DFT results

Zn at the coherent interface of Ir(111) with Ru(0001), one solute atom per 0.77 nm², matched at 1:1 surface cells, rotated by 0°, Ru strained by 0.5% and 0.5% | DFT-PBEsol (remark: the same calculation in r2SCAN missed its lab check; an idealized interface, with no sites tried inside the Ru; the conductor would break within itself first) | Rice-Wang ΔW_sep per solute, solute retained on the cleaved Ir surface (< 0 embrittling) -0.68 eV
bare m-HfO2(001) surface, N atom (bonded to 2 C and Hf, and to Hf of the surface; N-C 1.47 Å, N-Hf 2.29 Å, N-surface Hf 2.22 Å) of intact adsorbed HfCp(NMe2)3, adsorbed at an areal density of 0.95/nm² | PBEsol ΔSCF on r2SCAN+rVV10 geometries (remark: not checked against measurements; the surface is metastable, as it has a lower form; partly dissociated, with a bond stretched by over 18%; a bond of the surface opens) | core-level N 1s binding-energy shift relative to N bonded to 2 C and Hf in gaseous HfCp(NMe2)3, a mean over 3 such atoms 0.32 eV
B at the coincidence interface of Cu(111) with Si-terminated 3C-SiC(111), substituting for Cu 1.1 Å from the interface plane, one solute atom per 0.72 nm², matched at 13:9 surface cells, rotated by 13.9°, SiC strained by -1.4% and -1.4% | DFT (r2SCAN) (remark: not checked against measurements; an idealized interface, with no sites tried inside the SiC) | solute trapping energy relative to an interstitial site in bulk Cu, negative if trapped -0.43 eV
a single W adatom on Cu(110) under 3% of biaxial compression | r2SCAN+rVV10 (remark: this method missed its lab check on metal adatoms; one such structure, met by chance) | adsorption energy of the atom from vacuum, after it has incorporated into or reconstructed the surface -4.760 eV